Within PET-OMat-S (machine-learned potential), Al6PAs2Sb3 (space group P3m1) (-0.75% biaxial strain in the (0001) plane) is found to have a strain energy of 1.174 meV/atom and a mean in-plane stress (negative in compression) of -0.955 GPa. Within PET-OMAD-S (machine-learned potential), rocksalt KF (+1.6% biaxial strain in the (111) plane, other dimensions held) is found to have a strain energy of 2.064 meV/atom and a mean in-plane stress (negative in compression) of 1.065 GPa. Sc4Se3SCl4 (space group Fmm2) (+2% biaxial strain in the (001) plane) was studied in SevenNet-l3i5+D3(BJ) (machine-learned potential), where its strain energy equals 6.716 meV/atom and its mean in-plane stress (negative in compression) equals 2.193 GPa. ordered Mg0.5Cd0.5S0.25Te0.75 (space group Cm) (-3.6% biaxial strain in the (001) plane, other dimensions held) was studied in GGA-PBEsol, where its strain energy equals 25.41 meV/atom and its mean in-plane stress (negative in compression) equals -3.928 GPa. Within PET-OMat-S (machine-learned potential), InScSe2 (space group P63/mmc) (+2% biaxial strain in the (0001) plane) is found to have a strain energy of 4.887 meV/atom and a mean in-plane stress (negative in compression) of 1.462 GPa. Within r²SCAN, AcAgPH (space group P4/nmm) (+1.2% shear strain between [100] and [001]) is found to have a strain energy of 0.468 meV/atom and a tangential stress of 0.654 GPa. SrZnO2 (space group R-3m) (+1% biaxial strain in the (10-10) plane) was studied in r2SCAN+D4, where its strain energy equals 1.641 meV/atom and its mean in-plane stress (negative in compression) equals 1.404 GPa. ordered In0.25Al0.75Sb (space group I-42m) (+1% biaxial strain in the (100) plane) was studied in r²SCAN, where its strain energy equals 1.531 meV/atom and its mean in-plane stress (negative in compression) equals 0.788 GPa.